Computed values

beta-white P (at p = 0.5 GPa) was studied in r²SCAN+D3(BJ), where its lowest zone-centre optic mode frequency (negative when imaginary) equals 23.82 cm^-1.
Within GGA-PBEsol, Sc3AlO (space group Pm-3m) is found to have a lowest zone-centre optic mode frequency (negative when imaginary) of 231.7 cm^-1, a λep of 0.334 and a mean free path le of conduction electrons at 300 K of 5.286 nm.
ZrCuIn (space group F-43m) was studied in HSE, where its lowest zone-centre optic mode frequency (negative when imaginary) equals 174.5 cm^-1.
Within HSE, AuSbAs (space group P3m1) is found to have a lowest zone-centre optic mode frequency (negative when imaginary) of 81.78 cm^-1.
Within HSE, thortveitite-type Co2As2O7 (at p = 10 GPa) is found to have a lowest zone-centre optic mode frequency (negative when imaginary) of -345.6 cm^-1.
Within GGA-PBEsol, W2Nb (space group Cmcm) (ε_biax = +1.2% in the (100) plane) is found to have a lowest zone-centre optic mode frequency (negative when imaginary) of 122.7 cm^-1.
Within PET-OMat-S (machine-learned potential), K2CaCdP2 (space group P-4m2) is found to have a lowest zone-centre optic mode frequency (negative when imaginary) of 74.86 cm^-1, an average κL at 300 K of 1.471 W m⁻¹ K⁻¹, a 300 K lattice thermal conductivity (LTC) transverse to the c axis of 1.724 W m⁻¹ K⁻¹, a c-axis lattice thermal conductivity at 300 K of 0.963 W m⁻¹ K⁻¹ and a Tr(κL)/3 at 300 K with zero isotopic mass variance of 1.482 W m⁻¹ K⁻¹.
Within GGA-PBEsol, YTiS (space group P4/nmm) is found to have a lowest zone-centre optic mode frequency (negative when imaginary) of 92.10 cm^-1.
Within HSE, NbRuPd (space group P63/mmc) is found to have a lowest zone-centre optic mode frequency (negative when imaginary) of 93.65 cm^-1.
Within r²SCAN, VCo3Zn2 (space group P4/mmm) is found to have a lowest zone-centre optic mode frequency (negative when imaginary) of 136.8 cm^-1.
Within MACE-MPA-0 (machine-learned potential), NaGeNO (space group Pmmn) is found to have a lowest zone-centre optic mode frequency (negative when imaginary) of -289.0 cm^-1.
Within HSE, WRh (space group Pmma) (ε_biax = +2.4% in the (010) plane) is found to have a lowest zone-centre optic mode frequency (negative when imaginary) of 50.88 cm^-1.
Within GGA-PBEsol, Ca2Rh3As (space group R-3m) (-1% biaxial strain in the (0001) plane) is found to have a lowest zone-centre optic mode frequency (negative when imaginary) of 96.37 cm^-1.
Within HSE, Mg2Zn2S3Te (space group Amm2) is found to have a lowest zone-centre optic mode frequency (negative when imaginary) of 53.99 cm^-1.
LaCo (space group R-3m) was studied in GGA-PBEsol, where its lowest zone-centre optic mode frequency (negative when imaginary) equals 33.17 cm^-1.
Within GGA-PBEsol, SeO3 (space group P6322) is found to have a lowest zone-centre optic mode frequency (negative when imaginary) of 164.5 cm^-1.
HfPdAgAl (space group F-43m) was studied in DFT-LDA, where its lowest zone-centre optic mode frequency (negative when imaginary) equals 107.5 cm^-1.
V2IrC (space group R3m) was studied in HSE, where its lowest zone-centre optic mode frequency (negative when imaginary) equals 133.3 cm^-1.
Within r²SCAN, BaSr2Ga4O9 (space group R32) (remark: doubtful) is found to have a lowest zone-centre optic mode frequency (negative when imaginary) of -149.0 cm^-1, an ε∞ (isotropic average) of 4.066, a mean long-wavelength refractive index of 2.017 and a birefringence (ne − no) of 0.040.
Cd4Zn3S5Te2 (space group R3m) (ε_biax = -1% in the (0001) plane) was studied in PET-OMat-S+D3(BJ) (machine-learned potential), where its lowest zone-centre optic mode frequency (negative when imaginary) equals 14.93 cm^-1.
BaNi2Si (space group Pmmn) was studied in SOGGA, where its lowest zone-centre optic mode frequency (negative when imaginary) equals 52.55 cm^-1.
Within HISS, Li2RaSiSe4 (space group I-42m) is found to have a lowest zone-centre optic mode frequency (negative when imaginary) of 58.60 cm^-1.
Within SevenNet-0 (machine-learned potential), Ga3AlAsSb3 (space group Pmm2) (ε_biax = +2.4% in the (100) plane) is found to have a lowest zone-centre optic mode frequency (negative when imaginary) of 51.49 cm^-1.
Within optB88-vdW, AsNS2F6 (space group C2/m) is found to have a lowest zone-centre optic mode frequency (negative when imaginary) of 72.34 cm^-1.
Within GGA-PBEsol, Ga2AlBAs4 (space group P3m1) is found to have a lowest zone-centre optic mode frequency (negative when imaginary) of 49.58 cm^-1.
Within SevenNet-l3i5 (machine-learned potential), Ag3Si2 (space group R-3m) (cell parameters taken from Cu3Si2) is found to have a lowest zone-centre optic mode frequency (negative when imaginary) of 56.46 cm^-1.
Sn6PbSi3 (space group R3m) (on the lattice of Sn6GeSi3) was studied in r²SCAN, where its lowest zone-centre optic mode frequency (negative when imaginary) equals 18.67 cm^-1.
GeBi2Se4 (space group R-3m) was studied in GFN1-xTB (tight binding), where its lowest zone-centre optic mode frequency (negative when imaginary) equals -185.0 cm^-1.
Within PET-OMat-S (machine-learned potential), In2Ga2AlAs5 (space group I-4m2) (ε_biax = -1.6% in the (001) plane) is found to have a lowest zone-centre optic mode frequency (negative when imaginary) of 44.36 cm^-1.
ZrPtS2Se2 (space group P3m1) (cell parameters taken from TiPtS2Se2) was studied in r²SCAN+D3(BJ), where its lowest zone-centre optic mode frequency (negative when imaginary) equals 34.35 cm^-1.
Al5P4Sb (space group Cm) (cell parameters taken from Ga5P4Sb) was studied in GGA-PBEsol, where its lowest zone-centre optic mode frequency (negative when imaginary) equals 63.68 cm^-1.
La4N2Te3 (space group C2/c) was studied in GGA-PBEsol, where its lowest zone-centre optic mode frequency (negative when imaginary) equals 54.56 cm^-1.